Simulation summary

Mg2CdTeSe2 (space group Cmc2_1), (100)-oriented surface, top layer MgSe, then MgSe, from the bulk band edges by r2SCAN+rVV10 => E_vac − E_VBM 6.26 eV
CaAgO2 (space group Cmme), (201)-oriented surface, top layer O, then Ca2Ag2O2 by r2SCAN => change in distance of the outermost O atoms from the slab midplane on relaxation -0.02 angstrom
ordered Cd0.5Zn0.5Se0.5S0.5 (space group R3m), (11-20)-oriented surface, top layer CdZnSeS, then CdZnSeS, from the bulk band edges by HSE06 => E_vac − E_VBM 5.93 eV
PaP2 (protactinium diphosphide) (space group P4/nmm), (100)-oriented surface, top layer PaP2, then PaP2 by r2SCAN => vacuum work function 4.41 eV
Li4Ca(BO3)2 (space group Pnnm), Be_B by r2SCAN with HSE06 band edges => spectral width of the emission at T = 300 K (e⁻ capture, initial q = 0) 0.73 eV
CaCu2O4 (space group I4_1/a), electron self-trapping by r2SCAN (remark: no self-trapped carrier was found) => polaron binding energy 0.00 eV
Ge(SO3)2 (space group P2_1/c), Al_Ge by r2SCAN with HSE06 band edges (remark: further charges may be stable) => unpaired electron number in the q = 0 state 1, unpaired electron number in the q = -1 state 0.00
LaInO3 (lanthanum indate) (space group P6_3/mmc), (10-10)-oriented surface, top layer InO2, then La2O2, from the bulk band edges by HSE06 => E_vac − E_VBM 6.55 eV
chalcopyrite CdSiSb2, Si_Sb, growth conditions most conducive to defect formation by r2SCAN+rVV10 with HSE06 band edges => formation energy with the Fermi level at midgap 0.48 eV
orthorhombic PdS2 (space group Pbca), P on S's site, in the growth that favours it most by r2SCAN+rVV10 with HSE06 band edges => defect formation energy ΔH_D,q (q = 0, E_F = E_V) 1.33 eV, defect formation energy ΔH_D,q (q = -1, E_F = E_V) 1.39 eV
AgInW2O8 (space group P2/c), O vacancy, site 4g at 0.15 0.13 0.62 by HSE06 => (+2/+1) double donor level above the valence band 1.76 eV, (+2/+1) double donor level below the conduction band 1.76 eV
C9H5CrNO4 (space group P2_1/c), V_O, on the 4e position, fractional coordinates 0.45, 0.62, 0.05 by r2SCAN+rVV10 with HSE06 band edges => ZPL energy for hole capture by the -1 charge state 2.32 eV, Franck–Condon relaxation energy on hole trapping by the -1 charge state 0.51 eV, mean phonon energy E_ph for capture of a hole by the -1 charge state 84 meV, classical barrier height E_b for nonradiative h⁺ capture at q = -1 1.60 eV, PL band maximum ħω_max for radiative capture of a VBM hole in charge state -1 1.81 eV, PL FWHM (300 K, hole capture, initial charge -1) 0.51 eV
Rb2GeS3 (space group C2/m), V_Ge, growth conditions most conducive to defect formation by r2SCAN+rVV10 with HSE06 band edges => defect formation energy ΔH_D,q (q = +2, E_F = E_V) -0.59 eV, defect formation energy ΔH_D,q (q = +1, E_F = E_V) -0.16 eV, defect formation energy ΔH_D,q (q = 0, E_F = E_V) 0.67 eV, defect formation energy ΔH_D,q (q = -1, E_F = E_V) 3.57 eV, defect formation energy ΔH_D,q (q = -2, E_F = E_V) 6.15 eV, defect formation energy ΔH_D,q (q = -3, E_F = E_V) 10.51 eV
Mg2ZnP2 (space group P3m1), Zn on Mg's site, site 1a at 0 0 0, in the growth that favours it most by r2SCAN with HSE06 band edges => defect formation energy ΔH_D,q (q = 0, E_F = E_V) -0.01 eV
Hf2Zr2C3 (space group C2/m), (100)-oriented surface, top layer HfZr, then 2 C by r2SCAN => vacuum work function 4.61 eV
NiFeO(PO4) (space group Pnma), (010)-oriented surface, top layer half a layer of Ni, then O, from the bulk band edges by HSE06 => EA 4.13 eV
NaInSnS4 (space group I-4), F_S by r2SCAN+rVV10 with HSE06 band edges (remark: further charges may be stable) => (+1/-1) transition level above the valence band 2.09 eV, (+1/-1) transition level below the conduction band 1.08 eV
Ca4TiN4 (space group P-1), Co_Ti by HSE06 => (-1/-2) double acceptor level above the valence band 2.17 eV, (-1/-2) double acceptor level below the conduction band 0.32 eV
W7MoSe16 (space group P-6m2), interstitial W by r2SCAN+rVV10 with HSE06 band edges => unpaired electron number in the q = +3 state 3, unpaired electron number in the q = +2 state 2, unpaired electron number in the q = 0 state 0.00, unpaired electron number in the q = -1 state 1, unpaired electron number in the q = -2 state 0.00
Sr2FeO4 (space group I4/mmm) by r2SCAN+U => V/N 13.2 A^3/atom
RbBaTaS4 (space group Pnma), (101)-oriented surface, top layer 2 S, then Rb by r2SCAN+rVV10 => surface energy per unit area 0.37 J/m²
alpha-stannous oxide (space group P4/nmm), N_O-V_O complex by HSE06 => E_b ((N_O–V_O)^+1 formed from N_O^-1 + V_O^+2, positive if bound) 0.61 eV, E_b ((N_O–V_O)^-1 formed from N_O^-1 + V_O^0, positive if bound) 0.15 eV
GaVO4 (space group C2/m), (001) surface, ending in 2 O over GaO, from the bulk band edges by HSE06 => E_vac − E_VBM 8.09 eV
EuMgSi (space group Pnma), neutral Si vacancy, Si-rich by r2SCAN => E_f 2.18 eV